According to r2SCAN-D4//ωB97X-D3(BJ), the protolytic elimination of HBr from MoBr4 + CH3OH to form Mo(CH3O)Br3 in the gas phase (remark: the same calculation in ωB97M-V missed its lab check on activation energies; the saddle lies below the separated products) has an enthalpy of activation at 298 K (triplet pathway, from separated reactants) of 2.5 kJ mol⁻¹.
At the CCSD(T)//ωB97X-D3(BJ) level, the gas-phase protolysis TaHBr4 + H2 → TaH2Br3 + HBr (remark: the same calculation in ωB97M-V missed its lab check on activation energies; the saddle lies below the separated products; its basis overbinds saddles with such heavy atoms, so the barrier is probably too low) shows a Δ‡H at 298 K (singlet PES, referenced to separated reactants) of 127.3 kJ mol⁻¹.
At the CCSD(T)//ωB97X-D3(BJ) level, the gas-phase protolysis Zr(OH)3Cl + H2O → Zr(OH)4 + HCl (remark: the same calculation in ωB97M-V missed its lab check on activation energies; the saddle lies below the separated products; its basis overbinds saddles with such heavy atoms, so the barrier is probably too low) shows a Δ‡H at 298 K (singlet PES, referenced to separated reactants) of 23.0 kJ mol⁻¹.
According to PBE0-D3(BJ)//ωB97X-D3(BJ), the gas-phase protolysis NbH3Cp2 + HI → NbH2Cp2I + H2 (remark: the same calculation in ωB97M-V missed its lab check on activation energies) has a Δ‡H at 298 K (singlet PES, referenced to separated reactants) of 34.7 kJ mol⁻¹.
According to ωB97M-V//ωB97X-D3(BJ), the ligand exchange Ti(N(CH3)2)4 + BCl3 → Ti(N(CH3)2)3Cl + BCl2N(CH3)2 in the gas phase (remark: not checked against measurements) has a Δ‡H at 298 K (singlet PES, referenced to separated reactants) of -120.2 kJ mol⁻¹.
According to PBE0-D3(BJ)//ωB97X-D3(BJ), the oxidative addition reaction RhH(CO)3 + H2S → RhH2(SH)(CO)3 in the gas phase (remark: the same calculation in ωB97M-V missed its lab check on activation energies) has a Δ‡H at 298 K (singlet PES, referenced to separated reactants) of 28.7 kJ mol⁻¹.
At the PBE0-D3(BJ)//ωB97X-D3(BJ) level, the gas-phase protolysis W(CH3)6 + HBr → W(CH3)5Br + CH4 (remark: the same calculation in ωB97M-V missed its lab check on activation energies) shows a Δ‡H at 298 K (singlet PES, referenced to separated reactants) of 26.2 kJ mol⁻¹.
According to r2SCAN-D4//ωB97X-D3(BJ), the protolytic elimination of CH4 from Si(CH3)2(NH2)2 + NH3 to form Si(CH3)(NH2)3 in the gas phase (remark: the same calculation in ωB97M-V missed its lab check on activation energies) has a Δ‡H at 298 K (singlet PES, referenced to separated reactants) of 160.2 kJ mol⁻¹.